| Formula | Symmetry | Case | Functional | Result | measured |
|---|---|---|---|---|---|
| TlAl7Si16O40(O2)4 | P1, #1 | - | r²SCAN+rVV10 | magnetic moment 0.0 μB per atom | - |
| CuZnGaS3 | I-42d | - | r²SCAN+rVV10 | shear modulus 38 GPa; Young's modulus 98 GPa | - |
| Ir2NbAl | I4/mmm | (102) surface | r²SCAN | work function 4.0 eV | - |
| Y3Pd | Pnma, #62 | - | r²SCAN+rVV10 | magnetic moment 0.2 μB per atom | - |
| MnTa2O6 (manganese tantalate) | P42/mnm, #136 | - | r²SCAN+U+rVV10 | magnetic moment 0.0 μB per atom | - |
| Nb4ZnSi | P4/mcc | (111) surface | r²SCAN | work function 4.0 eV | - |
| NbIr | Pmma, #51 | (001) slab | r²SCAN | surface energy 2.5 J/m² | - |
| ScTaO4 (scandium tantalate) | Pbcn, #60 | point defect V_O (q = 0) | r²SCAN | change of the net moment by a vacancy 0.00 μB | - |
| CeSn3 | Pm-3m, #221 | - | r²SCAN+rVV10 | formation energy -0.6 eV per atom | formation enthalpy = -49.08 kcal/mol (AuCu3 type, 298 K, DTA) |
| La5ScIn6 | Immm, #71 | - | r²SCAN | mean energy of a set of vacancies 0.92 eV | - |
| TaMn3 | Fm-3m | (221) surface | r²SCAN | surface energy 2.1 J/m² | - |
| Pt2Te | Pnma, #62 | - | r²SCAN | formation energy -0.1 eV per atom | - |
| TaNi5 | Cmmm, #65 | - | r²SCAN+rVV10 | shear modulus 102 GPa; Young's modulus 268 GPa | - |
| Gd2Mn2O7 | Fd-3m | - | HSE | computed least direct gap 2.48 eV | - |
| Mn2CoB2 | Cmmm | (131) surface | r²SCAN | surface energy 2.7 J/m² | - |
| AgCuCdSnSe4 | I-4, #82 | - | HSE | volume 26 Å³ per atom | - |
| Sr2TaMoO6 | I4/m | - | r²SCAN+rVV10 | magnetic moment 0.0 μB per atom | - |
| BiInS | C2/m | - | the study of doping limits (r²SCAN+rVV10, against HSE06's band edges) | n-type doping limit below the conduction-band bottom -0.33 eV; p-type doping limit above the valence-band top -0.17 eV; higher doping limit -0.17 eV | - |
| W2Ni3Pt4 | C2/m | - | RPBE | adsorption energy of H by RPBE -0.55 eV | - |
| AlTa2O6 | P42/mnm, #136 | (100) slab | r²SCAN | surface energy 1.2 J/m² | - |
| orthorhombic polyethylene (polythene) | - | - | HSE | computed band gap 8.0 eV | - |
| Zn4Si2O7(OH)2·H2O | Imm2, #44 | - | DD-RSH-CAM with spin-orbit coupling | computed band gap 8.1 eV | - |
| WZn3 | Pm-3m, #221 | (111) slab | r²SCAN | surface energy 2.0 J/m² | - |
| C4O2N10 | P21/c | - | r²SCAN+rVV10 | shear modulus 4 GPa; Young's modulus 10 GPa | - |